1. GST124, neutral Sb vacancy defect (Vac_Sb) (site 1 of 2) in a sheet, 28 atoms/cell: GGA-PBEsol geometric thickness (center to center of the outermost atoms) 10.83 Å, average displacement of first-nearest-neighbor atoms away from the defect site -0.114 Å, largest atomic shift in the host crystal 0.452 Å
2. BiIr2NbS8, neutral S vacancy (site 5 of 8) in a sheet, 36-atom cell: r²SCAN geometric thickness (center to center of the outermost atoms) 3.263 Å, average displacement of first-nearest-neighbor atoms away from the defect site -0.094 Å, largest atomic shift in the host crystal 0.400 Å
3. In2SeS, neutral In-on-Se antisite in a sheet, 36-atom cell: GGA-PBE geometric thickness (center to center of the outermost atoms) 6.826 Å, average displacement of first-nearest-neighbor atoms away from the defect site -0.253 Å, largest atomic shift in the host crystal 0.366 Å
4. Sn3SSe5, neutral Se vacancy (site 2 of 5) in a sheet, 27-atom cell: GGA-PBEsol geometric thickness (center to center of the outermost atoms) 3.364 Å, average displacement of first-nearest-neighbor atoms away from the defect site 0.206 Å, largest atomic shift in the host crystal 0.254 Å
5. germanium monotelluride, Ga dopant on a Ge site (Ga_Ge) in a sheet, x_Ga = 25%: GGA-PBEsol geometric thickness (center to center of the outermost atoms) 3.184 Å, average bond length at the dopant site (5 nearest neighbors) 2.908 Å, change in the in-plane area per atom -3.299 %
6. ordered GaSe0.5S0.5, neutral Ga-on-Se antisite (Ga_Se) in a sheet, 32 atoms/cell: GGA-PBEsol geometric thickness (center to center of the outermost atoms) 4.864 Å, average displacement of first-nearest-neighbor atoms away from the defect site 0.144 Å, largest atomic shift in the host crystal 0.229 Å
7. FePS3, neutral P-on-Fe antisite in a sheet, 30-atom cell: GGA-PBEsol geometric thickness (center to center of the outermost atoms) 2.971 Å, average displacement of first-nearest-neighbor atoms away from the defect site 0.154 Å, largest atomic shift in the host crystal 0.175 Å
8. CaRb2H4, (001)-oriented film, thickness ~15 Å, Cl replacing the outermost H atoms: GGA-PBEsol geometric thickness (center to center of the outermost atoms) 12.74 Å, nearest-neighbour distance from a substitution site to the rest of the slab 2.738 Å
9. molybdenum ditelluride, As dopant on a Te site (As_Te) in a sheet, x_As = 7.14%: GGA-PBE geometric thickness (center to center of the outermost atoms) 3.745 Å, average bond length at the dopant site (3 nearest neighbors) 2.565 Å, change in the in-plane area per atom -1.236 %
10. V2ZrO6H2 (P-3m1), 2D sheet, layer count 2: PBE+D3(BJ) geometric thickness (center to center of the outermost atoms) 12.22 Å, average interlayer distance d 5.666 Å
11. Ge2SSe, P substituting for S in a sheet, under -1.2% of biaxial strain in its plane, 12.5% P: GGA-PBE geometric thickness (center to center of the outermost atoms) 2.718 Å, average bond length at the dopant site (3 nearest neighbors) 2.470 Å, change in the in-plane area per atom 0.000 %
12. NbTaPdS6, neutral Pd-on-S antisite (Pd_S) (site 1 of 6) in a sheet, 27 atoms/cell: GGA-PBE geometric thickness (center to center of the outermost atoms) 3.743 Å, average displacement of first-nearest-neighbor atoms away from the defect site 0.055 Å, largest atomic shift in the host crystal 0.097 Å
13. Cd2SbPS6, neutral S vacancy defect (Vac_S) (3-fold site) in a sheet, 30 atoms/cell: GGA-PBEsol geometric thickness (center to center of the outermost atoms) 3.716 Å, largest atomic shift in the host crystal 0.425 Å